First-principles data

| compound | functional | result |
|---|---|---|
| reaction of SiH2Br2 with H2 to form SiH3Br and HBr in the gas phase | ωB97X-D3(BJ) | S(TS) − S(separated reactants) at 298 K and 1 bar on the singlet spin surface -111.6 J/(mol K); ZPE correction to the singlet barrier height measured from the isolated reactants 10.8 kJ/mol |
| gas-phase ligand exchange TaH3Cp2 + Al(CH3)3 → TaH2(CH3)Cp2 + AlH(CH3)2 | ωB97X-D3(BJ) | entropy of reaction at 298 K and 1 bar -4.8 J/(mol K); zero-point energy difference (products minus reactants) 2.5 kJ/mol |